Relaxed structures from a DFT study of the aqueous cleavage of the Si-N bond of Si(NH2)F2-NHSiH3 (a cluster model of silicon nitride) by H2PO4⁻; 3 further explicit waters

They can include metastable forms and fragments. Learned potentials proposed many of the starting structures.

The reactants' complex (2 F, 14 H, 2 N, 7 O, 1 P and 2 Si atoms, charge -1, singlet), relaxed in B3LYP-D4 in a continuum of water:
28
pbc="F F F"
N -1.452 1.953 -2.241
Si -0.47 2.65 -1.034
F -1.483 3.01 0.168
F 0.108 4.109 -1.41
N 0.815 1.662 -0.614
Si 2.38 1.981 0.065
O 0.01 -1.071 -0.868
P -1.428 -1.231 -0.424
O -1.683 -0.294 0.85
O -2.413 -0.578 -1.499
O -1.908 -2.632 -0.17
O -0.231 -4.185 1.317
O 0.281 -0.391 2.632
O 1.658 -2.129 1.05
H -2.326 2.437 -2.46
H -0.987 1.697 -3.114
H 0.586 0.649 -0.691
H 2.438 1.617 1.506
H 3.408 1.184 -0.647
H 2.673 3.426 -0.073
H -0.939 -0.298 1.527
H -2.11 0.334 -1.78
H -0.04 -4.986 0.806
H -0.866 -3.666 0.757
H 0.887 -1.011 2.146
H 0.776 0.44 2.706
H 1.134 -2.945 1.219
H 1.183 -1.733 0.278

The products' complex (2 F, 14 H, 2 N, 7 O, 1 P and 2 Si atoms, charge -1, singlet), relaxed in B3LYP-D4 in a continuum of water:
28
pbc="F F F"
N 1.1 1.01 1.793
Si 1.381 -0.629 0.813
F 1.708 -2.095 0.016
F 2.943 -0.536 1.289
N -2.486 -0.242 0.685
Si -2.945 -1.582 -0.346
O -0.961 1.664 -0.421
P 0.153 1.165 -1.446
O 1.018 2.349 -1.774
O -0.464 0.406 -2.588
O 1.025 0.115 -0.615
O 2.58 3.074 0.319
O 0.631 -2.149 -2.696
O 0.227 -1.316 1.786
H 0.13 1.335 1.731
H 1.69 1.774 1.415
H -1.843 -0.507 1.438
H -1.7 -2.262 -0.765
H -3.83 -2.569 0.328
H -3.662 -1.034 -1.521
H -1.583 0.934 -0.062
H 1.319 0.911 2.788
H 3.482 2.781 0.123
H 0.057 -2.255 1.618
H 0.22 -1.253 -2.708
H 1.027 -2.2 -1.808
H -3.269 0.271 1.099
H 2.053 2.843 -0.492

An intermediate (2 F, 14 H, 2 N, 7 O, 1 P and 2 Si atoms, charge -1, singlet), relaxed in B3LYP-D4 in a continuum of water:
28
pbc="F F F"
N -0.205 -1.804 1.433
Si -1.448 -0.778 0.359
F -2.603 0.144 -0.504
F -2.643 -1.369 1.316
N -0.948 -1.566 -1.076
Si -1.522 -1.272 -2.686
O 0.288 2.82 1.513
P -0.512 2.087 0.479
O -0.009 2.073 -0.936
O -1.997 2.719 0.525
O -0.709 0.589 0.988
O 2.435 -0.834 0.77
O 2.315 1.321 2.542
O 1.924 0.357 -1.687
H -0.318 -1.596 2.43
H -0.317 -2.818 1.334
H -0.198 -2.253 -1.014
H -1.316 0.126 -3.136
H -2.963 -1.595 -2.85
H -0.744 -2.168 -3.581
H 2.439 -0.068 1.391
H -2.621 2.193 -0.007
H 0.78 -1.563 1.193
H 2.294 -0.428 -0.118
H 3.114 1.87 2.544
H 1.6 1.907 2.183
H 2.669 0.902 -1.978
H 1.216 1.006 -1.427

An intermediate (2 F, 14 H, 2 N, 7 O, 1 P and 2 Si atoms, charge -1, singlet), relaxed in B3LYP-D4 in a continuum of water:
28
pbc="F F F"
N -1.837 0.993 -1.288
Si -0.71 0.992 0.26
F -1.334 2.518 0.698
F -2.002 0.259 1.136
N 0.313 0.989 1.924
Si 1.622 -0.25 2.082
O -0.858 -1.413 -2.306
P -0.018 -1.771 -1.102
O -0.349 -3.061 -0.398
O 1.528 -1.88 -1.526
O -0.044 -0.583 -0.07
O 2.333 0.556 -2.237
O -2.052 -2.477 1.69
O 0.603 1.736 -0.599
H -1.63 0.155 -1.87
H -2.831 0.968 -1.046
H 0.712 1.927 2.046
H 2.529 -0.161 0.928
H 1.017 -1.576 2.279
H 2.364 0.129 3.31
H -0.348 0.889 2.703
H -1.688 1.821 -1.87
H 1.885 -1.005 -1.862
H 1.683 1.044 -1.656
H -2.082 -1.509 1.569
H -1.442 -2.766 0.969
H 0.559 2.702 -0.619
H 2.075 0.772 -3.146

An intermediate (2 F, 14 H, 2 N, 7 O, 1 P and 2 Si atoms, charge -1, singlet), relaxed in B3LYP-D4 in a continuum of water:
28
pbc="F F F"
N -1.236 1.043 -2.561
Si -0.953 0.67 -0.918
F 0.724 1.142 -1.095
F -2.625 0.181 -0.735
N -1.081 1.703 0.465
Si 0.095 2.792 1.098
O 0.953 -1.034 1.486
P 0.114 -1.901 0.47
O 0.897 -3.011 -0.142
O -1.061 -2.477 1.333
O -0.473 -0.953 -0.606
O 2.898 0.071 0.154
O 3.35 -2.323 -1.129
O -3.167 -1.006 1.597
H -2.136 0.919 -3.011
H -0.511 1.383 -3.183
H -1.995 1.739 0.912
H 0.561 3.804 0.112
H 1.304 2.123 1.641
H -0.552 3.526 2.22
H 2.459 -2.638 -0.835
H -1.871 -1.877 1.492
H 2.26 0.553 -0.414
H 1.763 -0.59 1.057
H 3.298 -2.284 -2.096
H 3.169 -0.715 -0.38
H -3.092 -0.492 0.76
H -3.093 -0.35 2.308

An intermediate (2 F, 14 H, 2 N, 7 O, 1 P and 2 Si atoms, charge -1, singlet), relaxed in B3LYP-D4 in a continuum of water:
28
pbc="F F F"
N 1.106 1.557 1.311
Si -0.022 1.3 -0.251
F 0.111 2.963 -0.529
F -1.288 1.216 -1.422
N 1.315 0.845 -1.307
Si 1.813 -0.742 -1.708
O -1.778 -2.353 0.023
P -1.186 -1.307 1.079
O -0.367 -2.103 2.057
O -2.312 -0.47 1.667
O -0.267 -0.361 0.231
O -2.68 -0.995 -2.086
O 2.118 -1.064 2.377
O -1.468 1.806 0.989
H 1.5 0.666 1.658
H 0.62 1.996 2.097
H 1.751 1.599 -1.832
H 0.746 -1.6 -2.296
H 2.383 -1.511 -0.567
H 2.892 -0.63 -2.732
H -2.167 -1.908 -0.786
H 1.897 2.163 1.077
H -2.325 -1.356 -2.913
H -2.131 2.375 0.566
H 1.225 -1.485 2.267
H 2.631 -1.39 1.623
H -1.954 0.963 1.328
H -2.165 -0.173 -1.922

An intermediate (2 F, 14 H, 2 N, 7 O, 1 P and 2 Si atoms, charge -1, singlet), relaxed in B3LYP-D4 in a continuum of water:
28
pbc="F F F"
N -2.093 0.833 -1.108
Si -0.742 0.94 0.217
F -1.251 2.511 0.582
F -1.796 0.291 1.378
N 0.608 1.138 1.595
Si 1.64 -0.314 1.937
O -1.207 -1.495 -2.213
P -0.083 -1.793 -1.22
O -0.331 -3.046 -0.386
O 1.302 -1.802 -1.88
O -0.049 -0.564 -0.172
O 2.352 0.53 -1.966
O -2.1 -2.521 1.588
O 0.383 1.726 -1.022
H -1.937 -0.037 -1.676
H -3.029 0.783 -0.698
H 1.211 1.938 1.363
H 2.532 -0.562 0.795
H 0.783 -1.447 2.315
H 2.46 0.086 3.109
H 0.131 1.431 2.457
H -2.087 1.633 -1.745
H 3.092 0.543 -1.339
H 1.249 1.249 -1.406
H -2.051 -1.548 1.605
H -1.457 -2.763 0.867
H 0.481 2.691 -1.03
H 1.989 -0.431 -1.947
